First-principles data

| Crystal | Symmetry | Case | Method | Remark | Result |
|---|---|---|---|---|---|
| β-Si3N4(0001) with a mixed termination of 6.0 NH2 nm⁻² and 6.0 NH nm⁻² | - | etch step (*N)2(*NH)SiCl + HF(g) → (*N)2SiClF···*NH2 (HF adding across the Si-N back bond (to *NH)), 1.50 nm² supercell | r2SCAN+rVV10 | - | calculated gap of the thin slab with its surface states (before the step) 3.91 eV; calculated gap of the thin slab with its surface states (at the transition state) 3.97 eV; calculated gap of the thin slab with its surface states (with the products adsorbed) 3.93 eV |
| NiCp adsorbed on Al/Ni-terminated NiAl(110) precovered with 2.4 Ni(Cp) per nm² | - | 1.64 nm² surface supercell | rev-vdW-DF2 | this method missed its lab check on clean surfaces; the clean surface's cell may differ in width | change in adsorption energy from the clean surface (positive if weaker) 0.71 eV |
| reaction Al(N(CH3)2)(CH3)* → Al(N(CH3)2)* + CH3* on Mo(110) | - | - | rev-vdW-DF2 | this method missed its lab check | activation barrier from the adsorbed reactant 0.54 eV |
| amorphous In-Ga-Zn-O (In:Ga:Zn = 1:1:2) | - | O atom (bonded to 1 In and 3 Zn; 2.06 Å from the defect) at an O vacancy (charge +2; the missing O was bonded to 2 In and 2 Zn; nearest metals Zn at 1.7 Å, In at 2.6 Å, Ga at 3.0 Å, Zn at 3.1 Å and Zn at 3.2 Å) | r2SCAN | not checked against measurements; a learned potential made the glass; includes a lasting rearrangement of the glass; without the cell's charged background, about 0.2 eV higher per unit of positive charge; with the core hole its sign may differ | initial-state O 1s binding-energy shift (relative to its element's mean in the defect-free film) 0.26 eV; initial-state O 1s binding-energy shift (relative to the same atom without the defect) 0.51 eV |
| AuAl2 | Fm-3m | fluorite-type structure, in shear on (001) along [100], other stresses relaxed | PBEsol | - | true shear stress (at 1.4% shear strain) 0.69 GPa; true shear stress (at 3.5% shear strain) 1.68 GPa; true shear stress (at 7% shear strain) 3.11 GPa; true shear stress (at 8.8% shear strain) 3.45 GPa; true shear stress (at 9.6% shear strain) 3.47 GPa |
| reaction Ir(Me-amd)(CO)2* + H* → Ir(CO)2* + HMe-amd* on Si-terminated IrSi(011) (axes b < a < c) | - | HMe-amd: N,N'-dimethylacetamidine, Me-amd: N,N'-dimethylacetamidinate | harmonic transition-state theory on r2SCAN+rVV10//rev-vdW-DF2 | the same calculation in rev-vdW-DF2 missed its lab check on barriers | log10 of the forward rate constant in s⁻¹ (200 °C, per site at unit coverages) 7.4; log10 of the forward rate constant in s⁻¹ (300 °C, per site at unit coverages) 8.3; log10 of the forward rate constant in s⁻¹ (400 °C, per site at unit coverages) 9.0; log10 of the backward rate constant in s⁻¹ (300 °C, per site at unit coverages) 2.4 |
| gaseous Ti(C12H20N)(C7H7) (C12H20N has SMILES CC(C)(C)c1ccc(C(C)(C)C)[n-]1, C7H7 has SMILES C1=CC=C[CH-]C=C1) | - | from the crystal with space group P21/c, 4 formula units per primitive cell, hypothetical packing copied from the Zr analogue | rev-vdW-DF2 | - | dipole moment 2.05 D; mean Ti-N bond length 2.226 Å; mean Ti-C bond length 2.259 Å |
| wurtzite Al0.75Sc0.25N with Mg on 4.17% of the cation sites and Si on 4.17% of the cation sites | - | stress-free, one quasi-random Al32Sc12Si2Mg2N48 cell | r2SCAN+rVV10 | - | volume per cation site 22.48 Å³; c/a ratio 1.550; mean internal parameter u 0.3915 |
| α-quartz SiO2 | - | substitutional scandium on the silicon site, charge 0, spin 1/2, about C1 symmetry, nucleus: Si with 4 O at 1.59 to 1.63 Å, 4.18 Å from the atom with the most spin | r2SCAN on HSE06 geometries | HSE06, which gave the structure, may spread the hole too far | net spin on the atom (in its Voronoi cell) -0.001 electrons |
| monoclinic HfO2 | - | nitrogen in an interstitial position, charge state +3 | r2SCAN | such values missed their lab check, which had only other elements; the frozen core may make Hf's shifts 10 to 20% too large | initial-state Hf 4f binding-energy shift from the perfect crystal (one atom 2.5 Å from the defect's centre) 0.58 eV; initial-state Hf 4f binding-energy shift from the perfect crystal (one atom 2.7 Å from the defect's centre) 1.03 eV; initial-state Hf 4f binding-energy shift from the perfect crystal (one atom 2.9 Å from the defect's centre) 0.76 eV; initial-state Hf 4f binding-energy shift from the perfect crystal (one atom 3.0 Å from the defect's centre) 0.77 eV; initial-state Hf 4f binding-energy shift from the perfect crystal (mean over 2 atoms 3.3 Å from the defect's centre) 0.86 eV |
| inward migration of C at the CoSi2(111) surface with Si termination | - | carbon at 2.0 atoms per nm², moving from its lowest energy minimum at depths up to 2.58 Å to its lowest at depths of 2.58 to 5.16 Å | r2SCAN+rVV10 on rescaled rev-vdW-DF2 geometries | not checked against measurements; the thin clean slab is slightly more stable with its upper planes slid; the saddle leads to a state with a displaced host atom | overall barrier (without zero-point energy) 1.75 eV |
| gaseous POCl | - | name: chlorooxophosphorus | binary-encounter-Bethe (BEB) theory on Hartree-Fock orbitals with an ωB97M-V threshold | not checked against measurements | electron-impact ionization rate coefficient (Maxwellian electrons, kT = 2 eV) 8.8e-17 m³/s; electron-impact ionization rate coefficient (Maxwellian electrons, kT = 3 eV) 9.3e-16 m³/s; electron-impact ionization rate coefficient (Maxwellian electrons, kT = 5 eV) 7.4e-15 m³/s; electron-impact ionization rate coefficient (Maxwellian electrons, kT = 10 eV) 4.3e-14 m³/s |
| Cl-covered Si(001)-2×1 | - | reaction GeH2(g) + Cl* → GeH2Cl* (insertion in a surface bond) at a surface Ge atom next to Si, 2.36 nm² cell | transition-state theory on r2SCAN+rVV10 | not checked against measurements; a barrierless path may exist | log10 of the rate of crossing the barrier in s⁻¹ (from the gas at 1 Torr, per free site, 600 °C) 4.0; log10 of the rate of crossing the barrier in s⁻¹ (from the gas at 1 Torr, per free site, 800 °C) 3.7; log10 of the rate of crossing the barrier in s⁻¹ (from the gas at 1 Torr, per free site, 1000 °C) 3.4; log10 of the rate constant of crossing the barrier in s⁻¹ (from the adsorbed state, 400 °C) 11.9; log10 of the rate constant of crossing the barrier in s⁻¹ (from the adsorbed state, 600 °C) 12.1; log10 of the rate constant of crossing the barrier in s⁻¹ (from the adsorbed state, 800 °C) 12.1 |
| decomposition of chemisorbed or physisorbed CH3NH to surface-bound CH3N and H on Al/Sc-terminated Al3Sc(111) | - | - | harmonic transition-state theory on r2SCAN+rVV10//rev-vdW-DF2 | the same calculation in rev-vdW-DF2 missed its lab check on barriers | log10 of the forward rate constant in s⁻¹ (200 °C) 5.6; log10 of the forward rate constant in s⁻¹ (300 °C) 6.9; log10 of the forward rate constant in s⁻¹ (400 °C) 7.9; log10 of the backward rate constant in s⁻¹ (300 °C, per site at unit coverages) -0.7 |
| thermal ALD of Al3Ti on Al-terminated Al3Ti(110) from Ti(CH3CH(CH3)O)4, then AlH(CH3)2 | - | doses: 10 Pa for 2 s then 100 Pa for 10 s, with 5 s purges | a mean-field microkinetic model on optB88-vdW//rev-vdW-DF2 (worse than guessing on published processes) | this model missed its lab check; the model has no sink for the precursor's carbon, so any that stays limits growth; saturation is unsure, as dense layers rebuild the surface; the cycles deposit an excess of the co-reactant's metal, with solid Al2O3 favoured; the co-reactant alone keeps depositing its own metal | net Al growth per cycle (100 °C) 120 atoms/nm²; net Ti growth per cycle (100 °C) 0.062 atoms/nm²; net Al growth per cycle (200 °C) 20000 atoms/nm²; net Ti growth per cycle (200 °C) 0.032 atoms/nm²; net Al growth per cycle (300 °C) 280000 atoms/nm²; net Ti growth per cycle (300 °C) 0.00 atoms/nm² |
| an O vacancy in amorphous In-Ga-Zn oxide (In:Ga:Zn = 1:1:4) | - | 156-atom sample no. 4 | HSE06 (relaxed in HSE06) + transition-state theory with r2SCAN prefactors | a learned potential made the glass; not checked against measurements; the highest saddle's energy is only estimated | log10 of the defect's diffusivity in cm²/s (at 100 °C, Fermi level at the conduction band minimum, with trapping at charge 0) -21.2; log10 of the defect's diffusivity in cm²/s (at 200 °C, Fermi level at the conduction band minimum, with trapping at charge 0) -16.9; log10 of the defect's diffusivity in cm²/s (at 300 °C, Fermi level at the conduction band minimum, with trapping at charge 0) -14.1; log10 of the defect's diffusivity in cm²/s (at 400 °C, Fermi level at the conduction band minimum, with trapping at charge 0) -12.2 |
| an isolated pair of neutral Cd and Hf atoms | - | lowest electronic state found, positive if the Hf end is positive | scalar-relativistic r2SCAN | - | dipole moment (0.9 Å apart) 4.11 D; dipole moment (1 Å apart) 4.20 D; dipole moment (1.1 Å apart) 4.36 D; dipole moment (1.2 Å apart) 4.53 D; dipole moment (1.3 Å apart) 3.21 D; dipole moment (1.4 Å apart) 3.37 D |
| reaction Rh(Me-amd)* + H* → Rh* + HMe-amd* on Si-terminated MnP-type RhSi(011) (axes b < a < c) | - | HMe-amd: N,N'-dimethylacetamidine, Me-amd: N,N'-dimethylacetamidinate | harmonic transition-state theory on RPBE//rev-vdW-DF2 | the saddle is only one stage's, and another may be higher; DFT didn't follow the whole path | log10 of the forward rate constant in s⁻¹ (200 °C, per site at unit coverages) 3.9; log10 of the forward rate constant in s⁻¹ (300 °C, per site at unit coverages) 5.5; log10 of the forward rate constant in s⁻¹ (400 °C, per site at unit coverages) 6.6; log10 of the backward rate constant in s⁻¹ (300 °C, per site at unit coverages) 7.6 |
| an isolated pair of neutral Tc and Ta atoms | - | lowest electronic state found, relative to the separate atoms | scalar-relativistic ωB97M-V | not checked against measurements; lacks spin-orbit coupling, which matters here | interaction energy (1.8 Å apart) -2.734 eV; interaction energy (2 Å apart) -3.451 eV |
| 4-layer stack of InSe in AbbA CaaC AbbA BccB stacking | - | atomic planes listed from the bottom, A/B/C for anions and a/b/c for cations | rev-vdW-DF2 | not checked against measurements | mean electrostatic potential at layer 2's atoms minus layer 1's (from the bottom) 31.9 mV; mean electrostatic potential at layer 3's atoms minus layer 2's (from the bottom) -9.3 mV; mean electrostatic potential at layer 4's atoms minus layer 3's (from the bottom) -29.1 mV |
| SiGe (F-43m) with P on 3.12% of the Ge sites (7.3×10²⁰ cm⁻³) | - | ordered alloy, periodic array of neutral dopants, at the undoped r2SCAN lattice, no spin-orbit coupling | HSE06 on r2SCAN geometries | this method missed its lab check | calculated change in the band gap (undoped host with as many electrons in jellium) -0.026 eV; optical effective mass (undoped host with as many electrons in jellium) 0.358 m_e; unscreened plasma energy (undoped host with as many electrons in jellium) 1.68 eV |
| melt-quenched amorphous InGaZnO4 (quench rate 3 K/ps) | - | In atom (bonded to 5 O; 3.97 Å from the defect) at an O vacancy (charge 0; the missing O was bonded to 1 In, 1 Ga and 2 Zn; nearest metals Zn at 1.4 Å, Zn at 1.7 Å, In at 2.3 Å, Ga at 2.7 Å and Ga at 3.1 Å) | HSE06 on r2SCAN geometries | such values missed their lab check, which had only other elements; a learned potential made the glass; includes a lasting rearrangement of the glass | quadrupole coupling C_Q of ¹¹⁵In -108 MHz |
| Ru (0001), bare | - | reaction MoCl5 → MoCl4* + Cl* at a full inhibitor layer of acetylacetone (enol) (bound by Hacac → C5H7O2* + ½ H2; 2.5 per nm²), 1.57 nm² periodic slab, gas held at 10 Pa | transition-state theory on rev-vdW-DF2//r2SCAN+rVV10 | not checked against measurements; from a constrained structure, not a true saddle; its electronic state is in doubt; the inhibitors move aside, over an unknown barrier; the rate leaves out the wait in a deeper state, so may be far too fast; the top may be a constrained point on the way into the layer; with estimated vibrations | log10 of the reverse rate constant in s⁻¹ (400 °C) -8.3; log10 of the reaction probability per collision (400 °C) -0.2 |
| amorphous HfF4 model | - | reaction Hf* + 4 F* + NH3(g) → Hf vacancy + HfF4(NH3)(g) at a top Hf atom (originally bonded to 6 F), surface unit cell of 1.39 nm² | RPBE//r2SCAN+rVV10 | not checked against measurements; one site of one small amorphous model | overall reaction energy per atom removed -0.02 eV |
| gaseous Mo(PF3)2 | - | name: bis(trifluorophosphine)molybdenum | ωB97M-V without VV10//ωB97X-D3(BJ) | not checked against measurements; a ground state's spin is unsure | mean static electronic polarizability 14.5 Å³ |
| an isolated pair of neutral Ca and Se atoms | - | lowest electronic state found, relative to the separate atoms | scalar-relativistic LDA | not checked against measurements | interaction energy (0.6 Å apart) 686.8 eV; interaction energy (0.7 Å apart) 419.7 eV; interaction energy (0.8 Å apart) 270.5 eV; interaction energy (0.9 Å apart) 177.4 eV; interaction energy (1 Å apart) 116.1 eV; interaction energy (1.1 Å apart) 75.62 eV |
| hydroxylated rutile SnO2(110), with 4.7 terminal OH and 4.7 bridging OH per nm², after replacing 9.3 OH per nm² by F | - | reaction OH(surface) + 1/2 F2(g) → F(surface) + 1/2 O2(g) + 1/2 H2(g), surface unit cell of 1.29 nm² | RPBE//r2SCAN+rVV10 | not checked against measurements; sensitive to the slab's thickness | mean reaction energy (from zero up to this coverage) -0.45 eV |
| bare (111)-oriented copper surface | - | surface Cu atom (bonded to 9 Cu, and to Mo of the adsorbate; level with the adsorbate-free surface's top heavy atom) beside the adsorbed product of the step MoO2Cl2 → MoO2Cl* + Cl*, adsorbate coverage of 1.14 per nm² | RPBE ΔSCF on r2SCAN+rVV10 geometries | its lab check passed, but had no case like this; the product may have lower forms | core-level Cu 2p3/2 binding energy (from the Fermi level, calibrated to one measured line) 933.01 eV; core-level Cu 2p3/2 binding-energy shift (relative to the substrate's own line) 0.20 eV |
| defect complex of Hf_Zn and H near the interface of amorphous HfO2 on amorphous InGaZn4O7 | - | d_int = 2.1 Å (in a-InGaZn4O7, from interface #1) | r2SCAN | one site in one model; shallow levels aren't counted | stable charge across the gap of amorphous InGaZn4O7 3 e |
| Pca2₁ ZrO2 with 3.12% Cd on cation sites, compensated by vacancies on 1.56% of O sites | - | mechanically free, single SQS configuration Zr31CdO63, uniform polarization flip, spacer layers turn polar and polar layers turn into spacers | HSE06 on r2SCAN+rVV10 geometries | - | calculated band gap (at the transition state) 5.0 eV |
| gaseous LaCl | - | name: lanthanum monochloride | ωB97M-V without VV10//ωB97X-D3(BJ) | a ground state's spin is unsure; spin-contaminated | dipole moment 3.66 D |
| gas-phase reaction Zr(OMe)3(OEt) → Zr(OMe)2(OEt) + OMe | - | - | a collision-limit estimate on ωB97M-V//PBE0-D3(BJ) | not checked against measurements | log10 of an upper bound on the high-pressure rate constant in s⁻¹ (200 °C) -31.6; log10 of an upper bound on the high-pressure rate constant in s⁻¹ (300 °C) -22.5; log10 of an upper bound on the high-pressure rate constant in s⁻¹ (400 °C) -16.1 |